According to DFT (r2SCAN), the (332) surface plane of Ta4NiAl (space group P4/mcc) (spin polarization neglected) has a surface energy of 2.75 J/m².
At the phonons alone in r2SCAN, at 300 K level, RuZn5 (space group P-62m) shows a mean free path of electrons at 300 K in r2SCAN of 6.8 nm.